| formula | space group | method | result |
|---|---|---|---|
| Ca4 Cl6 O1 | P6_3mc | HSE06 | electronic permittivity 3.02; refractive index 1.74; birefringence 0.008; reflectance below the gap 0.073; electronic polarisability 23.3 Å³ per formula unit |
| Al2 Co1 Y1 | Cmcm | r²SCAN | superconducting gap 0.10 meV; London penetration depth 64 nm; coherence length 480 nm; Sommerfeld coefficient with phonon enhancement 10 mJ/(K² mol of formula units); states of both spins at Fermi level 0.75 per eV per atom; plasma energy 3.7 eV |